DFT results

Task: estimate the r²SCAN result for orthorhombic FeY (No. 62).
Answer: volume 22.1 Å³ per atom

Q: What does r²SCAN give for tetragonal NbHf$_4$N$_4$ (No. 87)?
A: The volume is 12.6 Å³ per atom.

Task: estimate the r2SCAN+rVV10 result for monoclinic U$_2$LaNa$_3$Se$_6$ (No. 12).
Answer: volume 27.1 Å³ per atom

Q: What does r²SCAN give for triclinic MoW$_4$V$_2$ (No. 1)?
A: The volume is 15.1 Å³ per atom.